Calculated properties

compound	case	theory	remark	Bader charge on O in the ground state [e]
aminated monoclinic HfO₂(001) (bridging NH₂: 3.8 nm⁻², bridging OH: 3.8 nm⁻²)	O atom (bonded to Ru, and to Hf of the surface) of intact adsorbed RuO4, adsorption density 0.95 nm⁻²	r2SCAN on r2SCAN+rVV10 geometries	the surface is metastable, as it has a lower form	-0.70